Simulation summary

Task: estimate the DFT-r2SCAN result for Al₂Au₅Ca₂ in P4/mmm, No. 123.
Answer: V/N 20.3 Å3/atom

Task: estimate the GAM result for ordered Hf₀.₅Zr₀.₂₅Ti₀.₂₅O₂ in C2/m, No. 12 (+1.5% equibiaxial strain in (001)) (remark: doubtful).
Answer: electron effective mass 1.28 m_e

Q: What does DFT-PBEsol give for K₂LiF₆ in P6̄2m, No. 189?
A: The E_form is -1.62 eV atom⁻¹.

Task: estimate the DFT-HSE06 result for ordered Mg₀.₂Cd₀.₈S₀.₆Se₀.₄ in R3m, No. 160.
Answer: theoretical direct gap Eg,dir 1.740 eV and hole eff. mass (directional harmonic avg.) 0.412 m_e

Task: estimate the PET-OMat-S (machine-learned potential) result for TiSn3S6Se2 in C2.
Answer: bulk modulus B0 37 GPa

Q: What does r²SCAN+rVV10 give for chromium hexafluoride (CrF₆) in R3̄, No. 148 (+1.5% equibiaxial strain in (112̄0)) (remark: doubtful: two programs disagree under rev-vdW-DF2)?
A: The cell length c is 13.07 Å.

Q: What does DFT-HSE06 give for Pb5CdSn2Te8 in Cm?
A: The theoretical direct gap Eg,dir is 1.087 eV.

Task: estimate the PBEsol+DMFT result for CuRhFe in P4/nmm, No. 129.
Answer: theoretical VBM–CBM gap 0.00 eV

Q: What does HSE12s give for SnAlAgSc in Pmmm, No. 47?
A: The theoretical VBM–CBM gap is 0.00 eV.

Q: What does PET-OMat-S (machine-learned potential) give for boron monoselenide (BSe) in P6₃/mmc, No. 194 (remark: doubtful: it includes the strain energy of another functional's geometry)?
A: The E_form is 1.08 eV atom⁻¹.

Q: What does LDA (VWN) give for RhCo₂Nb₃ in Cm, No. 8?
A: The average DOS within approximately ±0.4 eV of the Fermi level is 1.086 states/eV per atom.

Task: estimate the rev-vdW-DF2 result for HoSCl in Pmmn (+0.75% uniaxial strain along [001]).
Answer: V/N 26.3 Å3/atom